r²SCAN run on CaFeNiGe2 in I-4m2 finished: principal component of the electric field gradient at the calcium site = -1.03 ×10²¹ V/m², η of the EFG at Ca = 0.00, Ca quadrupolar coupling magnitude = 1.02 MHz, max. NQR freq. (Ca) = 0.218 MHz, principal component of the electric field gradient at the iron site = -2.07 ×10²¹ V/m², η of the EFG at Fe = 0.00